Formula	Case	Theory	Remark	Result
w-ZnS:Cd with Cd at 33.3% of cation sites	zero stress, one Zn32Cd16S48 special quasirandom structure (SQS), single-domain	DFT-HSE06	not checked against measurements	stiffness tensor element c11 107 GPa; stiffness tensor element c12 53 GPa; stiffness tensor element c13 43 GPa; stiffness tensor element c33 122 GPa; stiffness tensor element c44 24 GPa
CoCp2 adsorbed on hydroxylated bixbyite In2O3(111), with 3.4 bridging OH per nm²	undissociated, 0.56 molecules/nm²	RPBE-D3//r²SCAN+rVV10	not checked against measurements; the gap nearly closes, so it's sensitive to the cell and method	adsorption energy (negative if bound) -1.12 eV
magnesium monoxide	Sc_Mg-V_Mg associate, charge 0, spin 1/2, about Cs symmetry, nucleus: Mg with 6 O at 2.01 to 2.22 Å, 2.22 Å from the atom with the most spin	PBEsol on HSE06 geometries	HSE06, which gave the structure, may spread the hole too far; the isotropic part lacks core polarization	A_iso(²⁵Mg) 2.70 MHz; anisotropic ²⁵Mg hyperfine coupling constant b (A∥ = a + 2b) -0.50 MHz
β-Si3N4(0001) slab carrying 6.0 NH2 and 6.0 NH per square nanometer	one impact of a neutral 50 eV Ar atom, normal impact, aimed 0.1 Å from the top Si atom, perpendicular distances of the path 0.52 Å to H 0.9 Å above the top and 0.98 Å to N level with the top, slab temperature 0 K, depth zero at the host's highest atom, positive into the slab, negative above	r²SCAN molecular dynamics	one trajectory, not a mean	distance from the projectile to the nearest atom at 0.8 fs 2.97 Å; distance from the projectile to the nearest atom at 5 fs 2.33 Å; distance from the projectile to the nearest atom at 9.2 fs 1.73 Å; distance from the projectile to the nearest atom at 13.4 fs 1.31 Å; distance from the projectile to the nearest atom at 17.9 fs 1.61 Å; distance from the projectile to the nearest atom at 23.2 fs 1.89 Å
amorphous InGaZnO4 capped with amorphous Al2O3	added S atom (bonded to 1 O at 1.67 Å, 1 Ga at 2.28 Å and 1 In at 2.57 Å; 1.6 Å into the amorphous InGaZnO4 from the interface) at an O vacancy with added S (charge +2; 1.6 Å into the amorphous InGaZnO4 from the interface) in a stack	r²SCAN ΔSCF on HSE06 geometries	atoms' shifts narrowly missed their lab check; one small model of the interface	S 2p3/2 BE vs. amorphous InGaZnO4 VBM (calibrated to one measured line) 162.26 eV
the reactant complex of the gas-phase protolysis Si(CH3)2(N(CH3)2)(OH) + H2O → Si(CH3)(N(CH3)2)(OH)2 + CH4	singlet	ωB97X-D3(BJ)	-	d(H–C) for the bond formed by the reaction 3.31 Å; Mayer bond order for the hydrogen–carbon bond established in the course of the reaction 0.00
O vacancy near the a-HfO2/monolayer-WSe2 interface	layer: amorphous HfO2, distance from interface 2: 1.5 Å, bonded atoms: 3 Hf	HSE06+D3(BJ)	one site in one model; one charge is only metastable; a nearby site is lower; a lower state of another sort isn't counted; a lower structure may be missing; this method missed its lab check; includes rebonding	mass-weighted atomic displacement on charge capture or emission, ΔQ (+2/+1) 12.4 amu^½ Å
amorphous In-Ga oxide (In:Ga = 3:1)	O atom (bonded to 3 In and 1 Ga; 2.57 Å from the defect) at an O vacancy holding two H (charge +2; as one H on metal and a hydroxyl; the missing O was bonded to 2 In and 2 Ga; nearest metals Ga at 1.8 Å, In at 2.4 Å, Ga at 2.4 Å, In at 2.4 Å and Ga at 3.4 Å)	DFT-r2SCAN	such values missed their lab check; a learned potential made the glass	NQCC C_Q for ¹⁷O -4.09 MHz; quadrupolar asymmetry 0.51